DFT results

At the r2SCAN+U level, LiMnAs₂O₇ [P1, #1] shows a mean spins with what they induce (Mn) of 4 μB.